{"formula": "monoclinic KTh2(PO4)3 (potassium dithorium phosphate)", "sg": "C2/c, monoclinic", "xc": "HSE06 hybrid DFT", "theoretical Eg [eV]": 7.0}
{"formula": "triclinic sodium bismuth chloride NaBi2Cl7", "sg": "P-1, triclinic", "xc": "HSE06 hybrid DFT", "theoretical Eg [eV]": 4.3}
{"formula": "HfGe(BO3)2", "sg": "R-3", "xc": "HSE06 hybrid DFT", "theoretical Eg [eV]": 5.0}
{"formula": "tetragonal Cu2Fe3O8Se2Sr4", "sg": "I4/mmm, tetragonal", "xc": "r2SCAN meta-GGA", "theoretical Eg [eV]": 0.0}
{"formula": "tetragonal ordered RbHg0.5Cd0.5Cl3", "sg": "I4/m, tetragonal", "xc": "HSE06 hybrid DFT", "theoretical Eg [eV]": 2.3}
{"formula": "La4SnAs2S", "sg": "P2/m", "xc": "r²SCAN+rVV10", "theoretical Eg [eV]": 0.0}
{"formula": "BiRh2Te3", "sg": "P-3m1", "xc": "r²SCAN+rVV10", "theoretical Eg [eV]": 0.0}
{"formula": "triclinic Ag2Cr2O7 (disilver dichromate)", "sg": "P-1, triclinic", "xc": "HSE06 hybrid DFT", "theoretical Eg [eV]": 2.5}
{"formula": "Mg5P8", "sg": "C2/m", "xc": "HSE06 hybrid DFT", "theoretical Eg [eV]": 1.2}
{"formula": "hexagonal hafnium vanadium sulfide HfV4S8", "sg": "P63/mmc, hexagonal", "xc": "HSE06 hybrid DFT", "theoretical Eg [eV]": 1.2}
{"formula": "monoclinic C6H18F4GeP2", "sg": "P21/c, monoclinic", "xc": "HSE06 hybrid DFT", "theoretical Eg [eV]": 6.8}
{"formula": "monoclinic yttrium gallium silicide Y2Ga3Si2", "sg": "C2/m, monoclinic", "xc": "r2SCAN meta-GGA", "theoretical Eg [eV]": 0.0}
{"formula": "rhombohedral BNiO3", "sg": "R-3c, rhombohedral", "xc": "r²SCAN+U", "theoretical Eg [eV]": 0.0}
{"formula": "monoclinic sodium plutonium iodide Na3PuI6", "sg": "C2, monoclinic", "xc": "HSE06 hybrid DFT", "theoretical Eg [eV]": 3.0}
{"formula": "tetragonal CoEuNSi", "sg": "P4/nmm, tetragonal", "xc": "HSE06 hybrid DFT", "theoretical Eg [eV]": 0.0}
{"formula": "orthorhombic Ca-Sc-Pt-Ga compound CaScPt2Ga4", "sg": "Amm2, orthorhombic", "xc": "r2SCAN meta-GGA", "theoretical Eg [eV]": 0.0}
{"formula": "tetragonal thallium samarium telluride Tl9SmTe6", "sg": "I4/m, tetragonal", "xc": "r²SCAN+rVV10", "remark": "4f levels left out", "theoretical Eg [eV]": 0.7}
{"formula": "rhombohedral lanthanum zinc tin oxide La2ZnSnO6", "sg": "R-3, rhombohedral", "xc": "HSE06 hybrid DFT", "theoretical Eg [eV]": 4.8}
{"formula": "triclinic silver cobalt palladium fluoride Ag2CoPdF6", "sg": "P-1, triclinic", "xc": "HSE06 hybrid DFT", "theoretical Eg [eV]": 2.9}
{"formula": "orthorhombic manganese iron phosphide MnFeP2", "sg": "Pmn21, orthorhombic", "xc": "HSE06 hybrid DFT", "theoretical Eg [eV]": 0.0}
{"formula": "monoclinic silver palladium oxide AgPdO2", "sg": "C2/m, monoclinic", "xc": "HSE06 hybrid DFT", "theoretical Eg [eV]": 1.4}
{"formula": "hexagonal NaS7SiY3", "sg": "P63, hexagonal", "xc": "HSE06 hybrid DFT", "theoretical Eg [eV]": 3.2}
{"formula": "orthorhombic AgISe3", "sg": "Pmna, orthorhombic", "xc": "HSE06 hybrid DFT", "theoretical Eg [eV]": 2.2}
{"formula": "monoclinic C14H4Cl2N2O6", "sg": "P21/c, monoclinic", "xc": "HSE06 hybrid DFT", "theoretical Eg [eV]": 3.2}